Simulation summary

oxygen vacancy near the a-Y2O3/a-SiO2 interface, 4.3 Å into the amorphous SiO2 from interface 1, at a site bonded to 2 Si
functional: HSE06
remark: one site in one model; not converged with the cell's size; this method missed its lab check
ε(+2/0) − E_VBM, a-Y2O3: 1.60 eV
(+2/0) charge transition level below the CBM of amorphous Y2O3: 3.55 eV
ε(+2/0) − E_VBM, a-SiO2: 3.03 eV
(+2/0) charge transition level below the CBM of amorphous SiO2: 4.45 eV